We ran DFT-r2SCAN on CsCl-type MnNi and found that its DOS within ~0.4 eV of EF is 0.492 states/eV per atom, its degree of spin polarisation around EF is -37.13 % and its largest atomic spin magnetic moment is 3.855 μ_B.
When rhombohedral nickel carbide is calculated with rev-vdW-DF2, the DOS within ~0.4 eV of EF is 0.618 states/eV per atom.
We ran DFT (LDA) on cubic K2OsBr6 (potassium hexabromoosmate) (No. 225) and found that its DOS within ~0.4 eV of EF is 0.510 states/eV per atom, its degree of spin polarisation around EF is -52.29 % and its largest atomic spin magnetic moment is 1.123 μ_B.
When tetragonal Ag2Pd5Mo (No. 139) is calculated with optB86b-vdW, the DOS within ~0.4 eV of EF is 0.759 states/eV per atom.
When N-site O (O_{N}) (site 2 of 2) in orthorhombic B5N4P (No. 44) (1-in-20 replacement) is calculated with DFT-PBEsol, the DOS within ~0.4 eV of EF is 0.047 states/eV per atom.
We ran DFT-r2SCAN on Nb2Fe (I4/mcm) and found that its DOS within ~0.4 eV of EF is 1.096 states/eV per atom.
We ran WC on a sheet of NbSe5 and found that its DOS within ~0.4 eV of EF is 0.328 states/eV per atom.
We ran DFT-HSE06 on a neutral Ag vacancy (site 4 of 5) in Ag5Cu4 (I4mm) (36-atom cell) and found that its DOS within ~0.4 eV of EF is 0.241 states/eV per atom.
We ran DFT-HSE06 on monoclinic GaAgV2 (No. 11) and found that its DOS within ~0.4 eV of EF is 0.417 states/eV per atom.
When Cd substituting for Al (next to 1 Al and 4 Au) in Ba2Au2Al6Si3 (I4mm) (1 in 12) is calculated with DFT-PBEsol, the DOS within ~0.4 eV of EF is 0.338 states/eV per atom.
When monoclinic CrTaB2 (No. 6) is calculated with DFT-PBEsol, the DOS within ~0.4 eV of EF is 0.542 states/eV per atom.
We ran v2-sregTM on a neutral La-on-Ca antisite in Ca2LaAlN (P4/mmm) (30-atom cell) and found that its DOS within ~0.4 eV of EF is 0.707 states/eV per atom.